Calculated properties

Compound & Space group & Theory & Remark & Minimum optical phonon frequency ω$_{min}$ at the Γ point (imaginary modes negative) [cm^-1] \\
\hline
MnAuCuAl & F-43m & MACE-MPA-0 (machine-learned potential) & - & 100.2 \\
Au$_{4}$PdSc & C2/m, monoclinic & PET-OMAD-S (machine-learned potential) & - & 66.55 \\
Nb3Mo2Ru & Cmmm & DFT-PBEsol & - & 123.9 \\
InNbTi$_{2}$ & P4/mmm, tetragonal & MACE-MPA-0 (machine-learned potential) & - & 120.4 \\
Na2CdSTe & P3m1 & PET-OMat-S (machine-learned potential) & - & 70.58 \\
SrTeO$_{4}$ & C2/c, monoclinic & SevenNet-0 (machine-learned potential) & - & 64.51 \\
CoRu$_{5}$Sc$_{6}$ & Immm, orthorhombic & DFT-PBEsol & - & 119.0 \\
FeCuAl & P4/nmm & DFT-PBEsol & - & 135.0 \\
Ti3Pd7 & C2/m & MEAM (force field) & - & 80.37 \\
CrBaO$_{4}$ & I4$_{1}$/amd, tetragonal & AM05 & - & 58.20 \\
GaNiFe$_{2}$ & I4/mmm, tetragonal & PET-OMat-S (machine-learned potential) & - & 161.1 \\
Hf4TiSSe9 & Cm & PET-OMAD-S+D3(BJ) (machine-learned potential) & - & 49.97 \\
Mn3Cu4Ge2 & P-62m & DFT-PBEsol & - & 89.01 \\
Ga$_{2}$Co$_{2}$Sr & P4/nmm, tetragonal & MACE-MPA-0 (machine-learned potential) & - & 67.58 \\
In$_{2}$Ag$_{4}$Au$_{5}$ & Pbam, orthorhombic & DFT-r2SCAN & - & 18.48 \\
Sc$_{2}$GeTe & P6$_{3}$/mmc, hexagonal & DFT-PBEsol & - & 79.53 \\
InPd$_{4}$Sc$_{2}$Y & R$\bar{3}$m, rhombohedral & MACE-MPA-0 (machine-learned potential) & - & 51.74 \\
Co$_{5}$IrSc$_{6}$ & Cmmm, orthorhombic & DFT-PBEsol & - & 112.1 \\
Cu$_{2}$PtMn & I4/mmm, tetragonal & DFT-PBEsol & - & 154.2 \\
RbBr$_{2}$Cl & Cm, monoclinic & DFT-PBEsol & - & 33.33 \\
AgAuYCa & F$\bar{4}$3m, cubic & PET-OMat-S (machine-learned potential) & - & 50.56 \\
Hf$_{6}$C$_{5}$O & C2/m, monoclinic & SevenNet-0 (machine-learned potential) & - & 102.5 \\
TiNb4Ge3 & I4/mcm & PET-OMAD-S (machine-learned potential) & - & 95.76 \\
Sn$_{2}$InAu & R3m, rhombohedral & PET-OMAD-S (machine-learned potential) & doubtful: it relaxed to a cell whose proportions differ from the given one's by over 8% & 73.65 \\